DFT results

At the HSE06 level, an O vacancy (charge +1; the missing O was bonded to 2 Ga and 1 Zn; nearest metals Ga at 1.9 Å, Zn at 1.9 Å, Ga at 1.9 Å, Ga at 3.1 Å and Ga at 3.3 Å) in amorphous mixed oxide of indium, gallium and zinc in the atomic proportions 1:2:1 (remark: not checked against measurements; a learned potential made the glass; the structure isn't a minimum in HSE06) shows an energy relative to the mean of the two neighbouring charge states (positive if this form is never stable) of 2.28 eV.
According to HSE06, an O vacancy with one H 2.1 Å away (charge 0; as H on metal; the missing O was bonded to 2 Ga; the metals nearest to the vacant site are Ga at 1.2 Å, Ga at 2.2 Å, Ga at 3.2 Å, Ga at 3.5 Å and Ga at 3.5 Å) in amorphous Ga2O3 (remark: not checked against measurements; a learned potential made the glass) has an energy relative to the mean of the two neighbouring charge states (positive if this form is never stable) of 1.85 eV.
According to HSE06, interstitial H (charge 0; as H on metal; nearest metals Zn at 1.7 Å, Zn at 1.7 Å, Zn at 2.4 Å, Ga at 3.0 Å and Ga at 3.3 Å) in amorphous Ga-Zn-O with Ga:Zn = 1:5 (remark: not checked against measurements; a learned potential made the glass) has an energy relative to the mean of the two neighbouring charge states (positive if this form is never stable, counting only the hydride at -1) of 2.37 eV.